compound, symmetry, system, measured, method, remark, result
Ca2Cu2Zn15, "R-3m, no. 166", -, -, r2SCAN+rVV10, -, net spin moment 0.0 μ_B/atom
Li2BaSe2, "P-3m1, no. 164", -, -, r²SCAN, -, ρ_calc 3.97 g/cm^3; energy relative to competing phases 40 meV atom⁻¹
BaAu3Si(112) slab, "I4mm, no. 107", -, -, r²SCAN, "on the Si side of (112), O next to Ba, H to Ba and Si", H2O dissociation barrier relative to the adsorbed molecule at the r2SCAN level 0.80 eV; H2O dissociation barrier starting from the gas-phase molecule at the r2SCAN level 0.04 eV; E_TS for H2O dissociation in r2SCAN 0.04 eV
Sc8ZnIn23, "P4/mmm, no. 123", -, -, r²SCAN, -, calculated bandgap energy 0.0 eV
YCu5Al7(001) slab, "Imm2, no. 44", -, -, the study of adsorption in HSE06+D4 (starting from r2SCAN's structures), -, energy change on chlorine adsorption using the HSE06 hybrid functional with Grimme's D4 dispersion -1.89 eV
ZrHg(101) slab, "P4/mmm, no. 123", -, -, r2SCAN+rVV10, -, E_vac − E_F 4.3 eV
Mg2AgGa3, "Cmcm, no. 63", -, -, r²SCAN, -, cell volume per atom 18 Å³ per atom
Th2C(0001) slab, "R-3m, no. 166", -, -, r2SCAN+rVV10, -, E_vac − E_F 3.6 eV
Ag2S, P212121, -, "Ag2S (α orthorhombic, P21/c): formation enthalpy = -32.59 kJ/mol (298.15 K)", r2SCAN+rVV10, -, heat of formation -0.1 eV atom⁻¹
LaCr2B6, "Immm, no. 71", -, -, r²SCAN, -, heat of formation -0.5 eV atom⁻¹
DyCuOSe, "P4/nmm, no. 129", -, -, HSE06, 4f moments left out, net spin moment 0.0 μ_B/atom
Y3Al4, "Immm, no. 71", -, -, PBEsol, -, bulk modulus B_0 67 GPa
TlFeSe2, "C2/m, no. 12", -, -, r²SCAN, -, shear modulus 6 GPa; Young's modulus 16 GPa
B2 ScPd, -, -, -, r2SCAN+rVV10, -, ρ_calc 7.11 g/cm^3; energy relative to competing phases -69 meV atom⁻¹; E_coh 5.23 eV atom⁻¹; DOS(E_F) 0.59 per eV per atom
CsBeAsO4, "Pna2_1, no. 33", -, -, r²SCAN, -, bulk modulus B_0 56 GPa
Sc3SbTe2, R-3m, -, -, r²SCAN, -, bulk modulus B_0 68 GPa
Cs2SiS3, "C2/m, no. 12", -, -, r2SCAN+rVV10, -, heat of formation -1.4 eV atom⁻¹
DyBi2O4Br, P4/mmm, -, -, "the study of doping limits (r2SCAN, against HSE06's band edges)", -, n-type doping limit below the CBM -0.67 eV; p-type doping limit above the VBM 0.73 eV
Sr7YbCu16Si8Se32, "C2, no. 5", -, -, r²SCAN, -, heat of formation -0.8 eV atom⁻¹
Sr3Ga2O6, "I4/mmm, no. 139", -, -, HSE06, -, clamped-ion dielectric permittivity ε(∞) 3.56; frequency of the lowest Γ-point optical mode 85 1/cm; ω_max(Γ) with LO–TO splitting 704 1/cm
MgZnTeS, R3m, -, -, HSE06, -, calculated lowest direct bandgap 2.42 eV; calculated band gap with SOC 2.12 eV
Ca2AgGe2, "C2/m, no. 12", -, -, r²SCAN, -, heat of formation -0.6 eV atom⁻¹
SC16 GaAs, -, -, -, r²SCAN, -, net spin moment 0.0 μ_B/atom
FeCo14Ge, P4/mmm, (001) surface, -, r²SCAN, -, specific surface energy 2.1 J/m2
Hf2Zr2N3, C2/m, "(31-1) surface, sites: 2", -, "RPA, on RPBE's structures", -, E_ads^RPA(CO) -3.29 eV
WMnB2, Amm2, -, -, r²SCAN, -, net spin moment 0.0 μ_B/atom
SrGa2Se4, "Cccm, no. 66", -, -, G0W0 from r2SCAN (with r2SCAN's spin-orbit coupling added), -, "calculated direct bandgap E_g,dir (G0W0 with SOC) 3.46 eV; calculated G0W0+SOC direct–fundamental gap difference 0.10 eV"
Sc5GeAs2, "Pnma, no. 62", no spin, -, r2SCAN+rVV10, -, cell volume per atom 20 Å³ per atom
HfSe2S(10-3) slab, "P2_1/m, no. 11", -, -, r²SCAN, perhaps lowered by a distortion, specific surface energy 0.1 J/m2
Gd3InO6, "Ia-3, no. 206", -, -, HSE06, -, calculated bandgap energy 3.7 eV
CeIrZn2(010) slab, "Cmcm, no. 63", -, -, RPBE, -, ΔE_N (RPBE) -1.20 eV
Ba4Ta2O9, "P-6, no. 174", -, -, HSE06, -, calculated bandgap energy 5.2 eV